Computed values

- 4H-plumbous iodide(10-10) (P6_3mc, no. 186): r2SCAN+rVV10 E_surf 0.3 J/m²
- AgCuI2 (P4/nmm, no. 129): r2SCAN+D4 magnetic moment per atom 0.0 Bohr magnetons per atom